Simulation summary

MACE-MPA-0 (machine-learned potential) predicts that TlIn$_3$SbBi$_3$ (Amm2) (under biaxial strain of +3% in the (001) plane) has a strain energy of 6.207 meV per atom and a direction-averaged in-plane stress σ$_{ip}$ (positive for tension) of 1.087 GPa.
GFN1-xTB (tight binding) predicts that chalcopyrite In$_{0.5}$Ga$_{0.5}$P (under biaxial strain of +1.5% in the (001) plane) has a strain energy of 3.183 meV per atom and a direction-averaged in-plane stress σ$_{ip}$ (positive for tension) of 1.393 GPa.
SevenNet-0 (machine-learned potential) predicts that Cu$_2$SrN$_2$ (P2/m) (under biaxial strain of -0.75% in the (010) plane) has a strain energy of 0.856 meV per atom and a direction-averaged in-plane stress σ$_{ip}$ (positive for tension) of -1.297 GPa.
Tersoff (force field) predicts that zinc-blende SiGe (F-43m) (+1.2% biaxial strain in the (110) plane) has a strain energy of 3.562 meV per atom and a direction-averaged in-plane stress σ$_{ip}$ (positive for tension) of 2.193 GPa.
SevenNet-l3i5 (machine-learned potential) gives ordered Ba$_{0.5}$Sr$_{0.5}$Hf$_{0.5}$Zr$_{0.5}$O$_3$ (F$\bar{4}$3m) (under biaxial strain of -1% in the (001) plane) a strain energy of 3.349 meV per atom and a direction-averaged in-plane stress σ$_{ip}$ (positive for tension) of -3.696 GPa.
DFT-PBEsol gives a sheet of AlVSe4 (+1.5% biaxial strain in its plane) a strain energy of 4.018 meV per atom and an average in-plane stress (tensile positive) of 1.151 N/m.
SevenNet-0 (machine-learned potential) predicts that LuYO$_3$ (R32) (under biaxial strain of +1% in the (11$\bar{2}$0) plane) has a strain energy of 1.854 meV per atom and a direction-averaged in-plane stress σ$_{ip}$ (positive for tension) of 2.080 GPa.
SevenNet-0+D3(BJ) (machine-learned potential) predicts that Li2HgGeO4 (C2221) (+3% uniaxial strain along [010]) has a strain energy of 2.813 meV per atom and a σ (uniaxial, tension positive) of 2.410 GPa.
PBE+D3(BJ) predicts that AlB$_2$N$_2$P (Cm) (under biaxial strain of +1% in the (001) plane) has a strain energy of 1.459 meV per atom and a direction-averaged in-plane stress σ$_{ip}$ (positive for tension) of 2.137 GPa.
DFT-PBEsol predicts that a two-dimensional (2D) nanosheet of SnAsSe$_3$ (uniaxial strain ε$_{yy}$ = +2.4%, y in-plane and ⊥ shortest lattice vector) has a strain energy of 1.286 meV per atom and a uniaxial stress (tension positive) of 0.442 N/m.
SevenNet-l3i5 (machine-learned potential) predicts that ordered W$_{0.25}$Mo$_{0.75}$ (P2/m) ((001) plane strained biaxially by +1.5%, remaining dimensions unchanged) has a strain energy of 12.88 meV per atom and a direction-averaged in-plane stress σ$_{ip}$ (positive for tension) of 8.275 GPa.
DFT-PBEsol predicts that CdAs$_2$ (cadmium diarsenide) (I4$_1$22) (under biaxial strain of +1% in the (001) plane) has a strain energy of 0.768 meV per atom and a direction-averaged in-plane stress σ$_{ip}$ (positive for tension) of 0.600 GPa.